DFT results

According to r²SCAN+rVV10, Bi2Cd2Ga2In2Mn3Te8 (Pmm2, No. 25) (remark: the magnetic order is undecided) has a maximum magnetic moment on an individual atom of 4.36 Bohr magnetons, a magnetic polarization J of 0.00 T and an energy of the lowest non-ferromagnetic order relative to the ferromagnetic state of -73 meV per magnetic atom.